Simulation summary

Pr3Ni6Ga2 (Im-3m, no. 229) by r2SCAN → density ρ 8.20 g cm⁻³, E_compound − E_competing phases 26 meV/atom, N(E_F) 0.65 per eV per atom
Mn3Ni5 (P4/mmm, no. 123), (112)-oriented surface, slab: large by RPBE → H adsorption energy (RPBE) -0.50 eV, S adsorption energy (RPBE) -1.91 eV, ΔE_H* − ΔE_S* (RPBE) 1.41 eV
ordered CdTe0.875Se0.125 (F-43m, no. 216) by r2SCAN+rVV10 → modulus of rigidity (G) 14 GPa, E-modulus 37 GPa
Ag2HgSiTe2Se2 (C2, no. 5), Cr dopant on a Si site (Cr_{Si}) by the study of a defect (r2SCAN+rVV10, against HSE06's band edges) → defect formation energy (DFE) with E_F at the center of the band gap, under defect-favoring growth conditions 1.16 eV